Computed values

TaNbInC (space group P63/mmc), (0001) surface, slab: large / RPBE / RPBE adsorption energy of H: 0.12 eV / RPBE adsorption energy of O: 0.32 eV / DFT-RPBE ΔΔE_ads(H − O): -0.20 eV
hcp Fe (space group P63/mmc), (0001) surface / RPBE / RPBE adsorption energy of H: -0.61 eV / RPBE adsorption energy of N: -0.99 eV / DFT-RPBE ΔΔE_ads(H − N): 0.38 eV
intermetallic Ba2LaYPd4(010) surface (space group P2/c, #13) / RPBE / RPBE adsorption energy of H: -0.29 eV / RPBE adsorption energy of O: -0.71 eV / DFT-RPBE ΔΔE_ads(H − O): 0.42 eV
intermetallic ScMg2Ni(001) surface (space group P4mm, #99), slab: large / RPBE / RPBE adsorption energy of H: -0.14 eV / CO adsorption energy (RPBE): -0.70 eV / H adsorption energy minus CO adsorption energy (RPBE): 0.57 eV